Calculated properties

## wurtzite-structure AlN with 8.33% of its cation sites occupied by Sc, (0001) film, +1% biaxial strain, one Al<sub>44</sub>Sc<sub>4</sub>N<sub>48</sub> SQS, single-domain
r2SCAN+rVV10 results
remark: not checked against measurements
d<sub>33</sub>,eff of a clamped film along the film normal: 6.57 pm/V